PBE run on trigonal Ga2Al2N3As [P3m1], on the lattice of Ga2Al2N3P finished: mean NN distance = 1.991 Å, average distance from the As site to its 4 nearest neighbors = 2.349 Å
r²SCAN run on Zr3Ga2 [P4/mbm], +3% shear strain between [100] and [001] finished: mean NN distance = 2.703 Å, minimum first-shell distance around Zr = 2.757 Å, longest Zr–X distance (X = first-shell neighbor) = 3.706 Å